Simulation summary

Y3MnAl3SiGe (P-6) / TM (remark: doubtful: it includes the strain energy of another functional's geometry) / energy of mixing from Y3MnAl3Si2 and Y3MnAl3Ge2 in the P-62m structure: 0.207 meV/atom